Calculated properties

Ca2Ga3LaPdPt2 (space group Amm2, No. 38) | DFT-LDA (remark: doubtful: it includes the strain energy of another functional's geometry) | heat of formation: -0.88 eV atom⁻¹
B4VW (space group Pmmm, No. 47) | MS-PBEl (remark: doubtful: it includes the strain energy of another functional's geometry) | heat of formation: -0.38 eV atom⁻¹
NbHf2TaSi4 (space group Pmmm) | DFT (PBEsol) | heat of formation: -0.43 eV atom⁻¹
PdSc5Si4 (space group P4/mmm, No. 123) | DFT (PBEsol) (remark: doubtful: the cell's symmetry or starting geometry may have kept it from a lower structure) | heat of formation: -0.61 eV atom⁻¹